First-principles data

PdPtTe2 (space group Pmmm), -1.5% uniaxial strain along [001]; GGA-PBEsol; cell volume per atom 26.7 Å^3/atom
MoNbAg2Al4 (space group Pmm2), -0.8% biaxial strain in the (100) plane; GGA-PBEsol; N(E) within ~0.2 eV of E_F 0.603 states/eV per atom; energy difference ΔE with respect to the unstrained lattice 0.961 meV per atom; average of the two in-plane principal stresses (tension taken as positive) -1.091 GPa